First-principles data

- cubic AlRe₃Ta₇Ti₄W [#225]: DFT-PBEsol shear modulus 47 GPa, Young's modulus 131 GPa
- Cd15Zn16AlPTe31 [P1]: HSEsol volume 30 Å³ per atom
- trigonal Ba₂MgO₆Te [#164]: DFT-r2SCAN bulk modulus 117 GPa
- (101̄1)-oriented trigonal N₂₇O₉Zr₃₂ surface [#157]: DFT-r2SCAN surface energy 2.0 J/m²
- trigonal O₆Pb₂Po [#162]: DFT-r2SCAN volume 14 Å³ per atom
- monoclinic FIMg₈O₃₁S₇ [#8]: r2SCAN0 formation energy -2.1 eV per atom
- trigonal Al₂AsIr₃KPd₂SbZr₂ [#156]: DFT-r2SCAN density 9.09 g/cm³, energy above competing phases 85 meV/atom, cohesive energy 5.41 eV/atom, states at Fermi level 0.26 per eV per atom
- tetragonal As₂HgIn [#115]: r2SCAN+rVV10 density 6.96 g/cm³, energy above competing phases 184 meV/atom, cohesive energy 2.37 eV/atom, states at Fermi level 0.44 per eV per atom